We ran r2SCAN meta-GGA on LaFeN2 [P3121] and found that its K0 is 136 GPa.

When ZrLiSe2 [No. 164] is calculated with r2SCAN meta-GGA, the L* value is 62, the CIE a* is -14, the CIELAB b* is 9 and the chroma C* is 17.

When NiFeTa4O12 [Cmmm] is calculated with r2SCAN+U, the electron effective mass along the c axis is 1.1 mₑ, the me*[010] is 1.8 mₑ and the a-axis electron effective mass is 8.0 mₑ.

When PaGaTl2Cl8 [No. 10] is calculated with r2SCAN+rVV10 shifted to the HSE06 gap, the n (λ = 589 nm, E at 34° to a) is 1.93, the nb(589 nm) is 2.17 and the n(589 nm) at 33° from c is 2.20.

When La6GeSe2S3 [No. 12] is calculated with r2SCAN+rVV10, the L* value is 58, the CIE a* is 4, the CIELAB b* is 6 and the chroma C* is 7.

We ran r2SCAN meta-GGA on In2PdIrBa [No. 129] and found that its Pd quadrupolar coupling constant CQ (absolute value) is 125 MHz and its highest nuclear quadrupole resonance frequency of palladium is 37.6 MHz.

When C2H10Cr2N2O7 [C2/c] is calculated with r2SCAN+U+rVV10, the net magnetization is 0.0 Bohr magnetons per atom.

When Al3Au4Cu4 [No. 139] is calculated with r2SCAN meta-GGA, the ratio of absorption cross-section to particle volume for a small sphere suspended in water at wavelengths of 400 to 700 nm is 19 μm²/μm³ and the ratio of absorption cross-section to particle volume for a small sphere suspended in water at wavelengths of 700 to 1350 nm is 2.7 μm²/μm³.

We ran r2SCAN+rVV10 on C12H11Cl2HgNO3 [No. 2] and found that its formation energy from the elements is -0.3 eV/atom.

When Sr2Ni3 [Cmce] is calculated with r2SCAN meta-GGA, the shortest Ni–Ni distance is 2.44 Å and the nearest-neighbour Sr–Ni distance is 3.01 Å.

When Cs2Mn(CO3)2 [R-3m] is calculated with r2SCAN+U, the in-plane (ab) electron effective mass is 0.92 mₑ and the electron effective mass along the c axis is 4.5 mₑ.

When ScPdCuO4 [No. 74] is calculated with r2SCAN meta-GGA, the mh* (∥ c) is 4.7 mₑ, the effective hole mass parallel to b is 8.8 mₑ and the hole mass along the a-axis is 9.3 mₑ.

We ran r2SCAN meta-GGA on ZnFe9Ge2 [No. 139] and found that its mean Bader atomic volume of iron is 11.5 Å^3, its mean Bader atomic volume of zinc is 12.0 Å^3 and its mean Bader atomic volume of germanium is 14.7 Å^3.

We ran r2SCAN meta-GGA on Zn4Co3 [No. 139] and found that its interband contribution to ε2 at 0.5 eV is 48, its interband contribution to ε2 at 0.75 eV is 36, its interband contribution to ε2 at 1 eV is 32, its interband contribution to ε2 at 1.25 eV is 34, its interband contribution to ε2 at 1.5 eV is 22 and its interband contribution to ε2 at 2 eV is 17.

When LiH4IO6·H2O [No. 2] is calculated with r2SCAN + spin-orbit coupling, the valence-band spin-splitting energy is 0.00 meV, the α (VB spin splitting) is 0.00 eV Å, the conduction band spin-splitting energy is 0.00 meV and the spin-splitting strength α in the conduction band is 0.00 eV Å.

When ZnPdNiCa2 [No. 44] is calculated with r2SCAN meta-GGA, the elastic constant C44 is 22.9 GPa, the elastic constant C55 is 42.4 GPa and the elastic constant C66 is 25.8 GPa.